DFT results

Calculations on Ca2SeSO6 in Pmn2_1 (+1.2% isotropic strain within the (001) plane) with HSE06@PBE yield a theoretical direct band gap of 5.932 eV.
Calculations on TaCuAl2 in I-4m2 with PBEsol yield a density of 8.367 g cm⁻³, an average nearest-neighbor distance of 2.641 Å, a cell length a of 3.736 Å, a c of 8.489 Å and a mean distance d_avg of the 12 nearest atoms from the Cu site of 2.765 Å.
Calculations on Au5Bi in R32 (+0.8% uniaxial strain parallel to [1-100]) with PBE yield a cell length a of 5.500 Å, a c of 13.91 Å, a density of 16.47 g cm⁻³, an average nearest-neighbor distance of 2.902 Å, a distance from gold to the closest atom in its first coordination shell of 2.880 Å and a first-shell Au bond distance (max.) of 3.339 Å.
Calculations on HfSi3O8 in P3m1 with SevenNet-l3i5+D3(BJ) (machine-learned potential) yield a ΔH_f of -2.8 eV per atom.
With PBEsol, we obtain for NaLaZr2O6 in Fm-3m an energy difference ΔE with respect to the Amm2 phase of 106.6 meV per atom.
With PET-MAD-S 1.6+D3(BJ) (machine-learned potential), we obtain for Na4AgF3Br2 in Immm (remark: without LO-TO splitting) a maximum zone-center phonon frequency (no LO-TO splitting) of 304 cm^-1.
Calculations on TiSiO4 in Cmmm with LDA yield a mean atomic volume of 9 Å³/atom.
Calculations on Zn6STe5 in Cm with HSE06@PBE yield a theoretical band gap of 1.5 eV.
With PBEsol+U, we obtain for BaSrMn2O6 in P-6m2 (no spin) (remark: doubtful: it includes the strain energy of another functional's geometry) an energy relative to the FM-initialized state of 1905 meV per Mn atom.
With PBE, we obtain for LaLuTa2O8 in C2 (+1% biaxial strain in the (001) plane) a cell length a of 7.174 Å, a unit cell dimension b of 11.32 Å, a c of 5.131 Å, a density of 8.456 g cm⁻³, an average nearest-neighbor distance of 1.983 Å and a distance from oxygen to the closest atom in its first coordination shell of 1.874 Å.
With PBE, we obtain for TaZn2 in Fd-3m a lowest ω_opt(Γ) (< 0 if imaginary) of 91.51 cm^-1.
Calculations on LaFe2GeSi in P4/nmm with PBE yield a theoretical gap between occupied and unoccupied bands at the sampled k-points (may overestimate the band gap, reported as 0 below 0.1 eV) of 0.00 eV.